Simulation summary

BiTeS2O [P4/nmm], (101) surface, 11.3 Å film; r2SCAN-L (remark: doubtful: it includes the strain energy of another functional's geometry); specific surface energy 0.35 J m⁻²
HfZrMoZn [F-43m], (110) surface, 9.3 Å film; v2-sregTM; work function 4.27 eV
Sc$_3$GeTe$_2$(001) surface [Fddd, orthorhombic], 12.0 Å slab; r2SCAN+SOC; computed band gap E$_g$ 0.00 eV
CaScAuTe$_3$ [P2$_1$/m, monoclinic]; PET-MAD-S 1.6 (machine-learned potential); heat of formation -1.23 eV atom⁻¹
Cs2TaBr6 [P-3m1], (0001) surface, 12.5 Å film; DFT-r2SCAN; specific surface energy 0.05 J m⁻²
2H-strontium nickelate; HISS+SOC; ω$_{max}$(Γ) of the simulation cell 723.5 cm^-1
Pt8In2P [Cmmm], Pb substituting for In, 1 in 6; mBEEF; D(E) averaged from about 0.4 eV below to about 0.4 eV above E$_F$ 0.404 states/eV per atom
BaSrLi$_2$Bi$_2$Te$_6$ [Pm, monoclinic]; SOGGA; heat of formation -0.87 eV atom⁻¹
ordered HgS$_{0.5}$Se$_{0.5}$(110) surface [I$\bar{4}$2d, tetragonal], 10.6 Å slab; DFT (LDA); ionisation energy 5.48 eV
SrCuMnTe$_3$(001) surface [P2$_1$/m, monoclinic], 9.0 Å slab; DFT (LDA); work function 5.21 eV
InGa$_3$BP$_5$(11$\bar{2}$0) surface [R3m, rhombohedral], 5.7 Å slab; HISS (remark: doubtful: the cells may differ in a second way, such as a distortion that only some of them made, so their differences needn't come from the stated change); ionisation energy 5.48 eV
tellurium trioxide [R$\bar{3}$c, rhombohedral], Ti$_{Te}$ defect, site fraction 1/8; DFT-r2SCAN; total spin moment m$_s$ of the cell 2 μ_B; maximum local spin moment 0.212 μ_B
Sb2S3 [P21/m], sheet, 1 layer; rVV10; computed band gap E$_g$ 1.04 eV [experimental value: bulk Sb2S3 (orthorhombic, Pnma): band gap = 1.72 eV (298 K, direct)]
AuCu$_5$Zn$_2$ [Pbam, orthorhombic], Pt$_{Au}$ defect, site fraction 1/4; DFT-r2SCAN; D(E) averaged from about 0.4 eV below to about 0.4 eV above E$_F$ 0.277 states/eV per atom
Ta$_5$S$_8$ [C2/m, monoclinic], atomically thin sheet, layer count 1; r2SCAN+D3(BJ); heat of formation -1.23 eV atom⁻¹
Ba3In2BiSb3 [Cm]; DFT-r2SCAN; average distance d$_{avg}$ from Bi to the 3 nearest atoms 3.260 angstrom; average distance d$_{avg}$ from Sb to the 3 nearest atoms 3.061 angstrom
Ta$_2$Fe$_3$Co [R$\bar{3}$m, rhombohedral], neutral O$_{i}$ defect, 24-atom host supercell, chemical potentials taken from the elemental phases; DFT-PBEsol; defect formation energy -0.90 eV
cadmium iodide, Hg$_{Cd}$ defect in a sheet, site fraction 1/16; optPBE-vdW; CBM depth below vacuum 4.61 eV
GaAlSe$_3$, Ge$_{Ga}$ defect in a sheet, site fraction 1/6; DFT-PBEsol (remark: doubtful); CBM depth below vacuum 4.91 eV
TaW3Mo8 [Immm]; DFT-PBEsol (remark: without LO-TO splitting); ω$_{max}$(Γ) 273 cm^-1
In7GaAsSb7 [P1], neutral In vacancy (site 1 of 7), 48-atom cell; BEEF-vdW (remark: doubtful: the moment doesn't fit the electron count, so bands are partly filled on this k-mesh); total spin moment m$_s$ of the cell 0.692 μ_B; maximum local spin moment 0.045 μ_B
ordered Hg$_{0.2}$Zn$_{0.8}$Te(100) surface [Imm2, orthorhombic], 6.5 Å slab; DFT-HSE06; specific surface energy 0.26 J m⁻²
layered LiRhO$_2$(11$\bar{2}$0) surface, 9.1 Å slab; N12-SX; computed band gap E$_g$ 1.10 eV
Ca2MgSe3 [Immm], (100) surface, 6.1 Å film; DFT-PBEsol; ionisation energy 4.10 eV
CuGe$_3$As$_4$(110) surface [Pmn2$_1$, orthorhombic], 10.4 Å slab; DFT-PBEsol; ionisation energy 4.67 eV
V5Sn [Cmmm], (100) surface, 4.3 Å film; DFT-PBEsol; D(E) averaged from about 0.2 eV below to about 0.2 eV above E$_F$ 1.185 states/eV per atom
W$_4$Pt$_5$Cu [P4/mmm, tetragonal]; r2SCAN+SOC; D(E) averaged from about 0.2 eV below to about 0.2 eV above E$_F$ 0.592 states/eV per atom
inverse perovskite Ti$_3$InN, Sn$_{Ti}$ defect, Sn doping level: 8.33%; DFT-PBEsol; computed HOMO-LUMO gap 0.000 eV
B$_6$PAs$_3$Sb$_2$ [P3m1, trigonal]; DFT-HSE06; computed max. energy gap near E$_F$ 1.016 eV; computed HOMO-LUMO gap 1.016 eV
MgCd$_3$ZnTe$_5$(11$\bar{2}$0) surface [R3m, rhombohedral], 6.8 Å slab; DFT-r2SCAN; CBM depth below vacuum 3.46 eV
LiMgPtSb [F-43m], neutral Pt-on-Sb antisite, 32-atom cell; rVV10; D(E) averaged from about 0.4 eV below to about 0.4 eV above E$_F$ 0.210 states/eV per atom
K$_2$CuAgHf$_2$S$_6$ [Amm2, orthorhombic]; DFT-r2SCAN (remark: doubtful); hole conductivity effective mass (directional harmonic mean) 0.636 mₑ